DFT results

Iridium on the carbon site (Ir_C) in cubic TaC (space group Fm-3m, #225) (rich limits set by the pure elements or spontaneous vacancies, ignoring other compounds) was studied in RPBE on r²SCAN geometries (remark: not checked against measurements), where its defect formation energy of dissolved Ir, Ta-rich chemical potentials, bulk Ir reference equals 4.41 eV and its defect formation energy of dissolved Ir, C-rich chemical potentials, bulk Ir reference equals 4.82 eV.
Within optB86b-vdW on r²SCAN geometries, Ir on Al's site in PtAl2 (space group Fm-3m) (rich limits set by the pure elements or spontaneous vacancies, ignoring other compounds) (remark: not checked against measurements) is found to have a defect formation energy of dissolved Ir, Pt-rich chemical potentials, bulk Ir reference of 0.44 eV and a defect formation energy of dissolved Ir, Al-rich chemical potentials, bulk Ir reference of 1.77 eV.
Rhodium on the nitrogen site (Rh_N) in trigonal Ta2N (space group P-31m, #162) (the lowest of the inequivalent sites) was studied in optB86b-vdW on r²SCAN geometries (remark: not checked against measurements), where its defect formation energy of dissolved Rh, chemical potentials set by bulk Rh and N2 equals 6.94 eV.
Antimony on the nickel site (Sb_Ni) in trigonal Ni2Al3 (space group P-3m1, #164) (rich limits set by the pure elements or spontaneous vacancies, ignoring other compounds) was studied in DFT (r2SCAN) (remark: not checked against measurements; may not be converged with the cell's size), where its defect formation energy of dissolved Sb, Ni-rich chemical potentials, bulk Sb reference equals 3.54 eV and its defect formation energy of dissolved Sb, Al-rich chemical potentials, bulk Sb reference equals 1.94 eV.
Ir on Nb's site in Nb4N3 (space group I4/mmm) (the lowest of the inequivalent sites) was studied in DFT (r2SCAN) (remark: not checked against measurements), where its heat of solution of iridium (references: bulk Ir and bulk Nb) equals 3.19 eV.
Calcium on the silicon site (Ca_Si) in hexagonal Pd2Si (space group P-62m, #189) (the lowest of the inequivalent sites, rich limits set by the pure elements or spontaneous vacancies, ignoring other compounds) was studied in DFT (r2SCAN) (remark: not checked against measurements), where its defect formation energy of dissolved Ca, Pd-rich chemical potentials, bulk Ca reference equals -1.30 eV and its defect formation energy of dissolved Ca, Si-rich chemical potentials, bulk Ca reference equals 0.77 eV.
Within PBEsol on r²SCAN geometries, Ag on N's site in VN (space group P-6m2) (rich limits set by the pure elements or spontaneous vacancies, ignoring other compounds) (remark: not checked against measurements) is found to have a defect formation energy of dissolved Ag, V-rich chemical potentials, bulk Ag reference of 9.30 eV and a defect formation energy of dissolved Ag, N-rich chemical potentials, bulk Ag reference of 12.06 eV.
an extra Ag atom in amorphous TiO2 (charge +2, Fermi level at mid-gap, mean over cells' lowest sites) was studied in DFT (r2SCAN) (remark: not checked against measurements; a learned potential made the glass; charge or spin leaves the guest in some cells), where its E_sol vs. bulk Ag equals 0.59 eV and its incorporation energy relative to an isolated Ag atom equals -2.28 eV.